First-principles data

Formula & Space group & Case & Theory & Remark & Result \\
\hline
Hf₂CN₄(101̄1) surface & P3̄m1 & 8.5 Å thin film & DFT-HSE06 & - & calculated band gap 3.95 eV \\
Be₂HgZnTe₂Se₂ & Cm & - & DFT-r2SCAN & - & mass density 5.976 g/cm3; average nearest-neighbour interatomic distance 2.420 Å; unit cell dimension a 28.19 Å; unit-cell parameter b 4.057 Å; unit-cell edge length c 6.994 Å; angle between the a and c axes of the conventional cell 104.3 degrees \\
Cr₂Pd₉Sb & P4/mmm & neutral chromium vacancy defect (VCr), 24-site supercell & DFT-r2SCAN & - & mean outward NN displacement Δr around the defect -0.021 Å; maximum host-atom displacement 0.152 Å \\
Hf3NbAl2 & P-3m1 & - & DFT-r2SCAN & - & unit cell dimension a 4.795 Å; unit-cell edge length c 5.740 Å \\
Tl₂Cu₂HfSe₄ & C2/m & - & DFT-PBEsol & - & mean atomic volume 22.4 A^3/atom \\
Ti₂NbWCu₂ & P4mm & - & PET-OMat-S (machine-learned potential) & - & mean atomic volume 15.3 A^3/atom \\
Mo₃Re₂S₇Te₃ & Cm & neutral sulfur-on-molybdenum antisite defect (SMo) (next to 6 S), 30-atom cell, chemical potentials of the pure elements & r²SCAN-L & doubtful: it includes the strain energy of another functional's geometry & defect formation energy 5.81 eV \\
Mn₂Cr₃FeO₈ & R3̄m & neutral manganese vacancy defect (VMn), 28-site supercell & DFT-r2SCAN & - & total magnetization of the cell 11 μB; highest spin moment of any atom 4.082 μB \\